Computed values

Q: What does LAK on r2SCAN geometries give for an In atom (bonded to 4 O at 2.01 to 2.17 Å) in amorphous InGaZnO4 of low density (5.24 g/cm³) (defect-free, quenched sample 2) (remark: such values missed their lab check, which had only other elements; a learned potential made the glass)?
A: The quadrupole coupling C_Q of ¹¹⁵In is 266 MHz.

Task: estimate the LAK on r2SCAN geometries result for an In atom (bonded to 6 O; 2.98 Å from the defect) at interstitial H (charge +1; as a hydroxyl; nearest metals Zn at 2.5 Å, Ga at 2.5 Å, In at 2.6 Å, Ga at 2.7 Å and In at 2.8 Å) in amorphous In-Ga-Zn oxide (In:Ga:Zn = 2:1:1) (remark: such values missed their lab check, which had only other elements; a learned potential made the glass).
Answer: quadrupole coupling C_Q of ¹¹⁵In 230 MHz

Task: estimate the LAK on r2SCAN geometries result for an In atom (bonded to 6 O; 2.69 Å from the defect) at interstitial H (charge -1; as a hydroxyl; nearest metals In at 2.6 Å, In at 2.7 Å, In at 2.8 Å, In at 2.9 Å and In at 3.1 Å) in a-InGaO (In:Ga = 3:1) (remark: such values missed their lab check, which had only other elements; a learned potential made the glass; it may ionize in a larger cell; metals trap two of the electrons, and in HSE06 such forms are almost never as stable as charge +1; the sign means little, as η is near 1).
Answer: quadrupole coupling C_Q of ¹¹⁵In -228 MHz

Task: estimate the LAK on r2SCAN geometries result for an In atom (with a share of the trapped electrons; neighbours O at 2.18, 2.21, 2.27, 2.29 and 2.33 Å; nearest metal In at 2.88 Å; 3.69 Å from the defect) at interstitial H (charge -1; as a hydroxyl; nearest metals Zn at 2.3 Å, Zn at 2.5 Å, In at 2.8 Å, In at 2.8 Å and Zn at 2.9 Å) in amorphous In-Ga-Zn-O (In:Ga:Zn = 3:1:2) (remark: such values missed their lab check, which had only other elements; a learned potential made the glass; it may ionize in a larger cell; metals trap two of the electrons, and in HSE06 such forms are almost never as stable as charge +1).
Answer: quadrupole coupling C_Q of ¹¹⁵In -118 MHz and field-gradient asymmetry η 0.04